Task: estimate the ωB97X-D3(BJ) result for gaseous TaCl4(dmp) (name: tetrachloro(3-dimethylaminopropyl)tantalum).
Answer: C-Ta-N bond angle 75 deg, min ∠Cl-Ta-Cl 90 deg, largest ∠Cl–Ta–Cl 173 deg, min ∠Cl-Ta-N 80 deg and maximum Cl–Ta–N valence angle 172 deg